DFT results

Q: What does r2SCAN give for bcc Mo(100) capped with a thin melt-quenched Si3N4 layer (layer with 48 atoms nm⁻², mean of 2 structures, cell cross-section 159 Å²) (remark: a learned potential made the layer; the bare face reconstructs in this cell)?
A: The mean Mo-N bond length between added atoms and the substrate is 2.21 Å and the mean Mo-Si bond length between added atoms and the substrate is 2.72 Å.